First-principles data

crystal; case; theory; remark; (+2/+1) charge transition level above the VBM of amorphous In₃GaZn₂O₈ [eV]; (+2/0) charge transition level above the VBM of amorphous In₃GaZn₂O₈ [eV]
O vacancy in the vicinity of the a-In₃GaZn₂O₈/a-HfO₂ interface; 5.5 Å from interface 2 in a-In₃GaZn₂O₈, coordinated by 1 Ga, 1 In and 1 Zn; r²SCAN; "one site in one model; one charge is only metastable; the glass itself may hold the carrier; a nearby site is lower; a lower state of another sort isn't counted; not converged with the cell's size; a lower structure may be missing; the same calculation in HSE06 missed its lab check"; 1.85; 1.63